Calculated properties

orthorhombic MgZnO2 in Pmc21, #26, Ni-for-Zn substitution, ordered alloy by DD-RSH-CAM (remark: this charge state isn't settled) -> d_min(Ni–O), q = +4 1.81 Å, off-center displacement of Ni (charge state +4) 0.20 Å, d_min(Ni–O), q = +2 1.85 Å, off-center displacement of Ni (charge state +2) 0.02 Å, d_min(Ni–O), q = +1 1.85 Å, off-center displacement of Ni (charge state +1) 0.00 Å
anatase (TiO2), Ni-for-Ti substitution by r2SCAN meta-GGA -> d_min(Ni–O), q = +4 1.79 Å, off-center displacement of Ni (charge state +4) 0.27 Å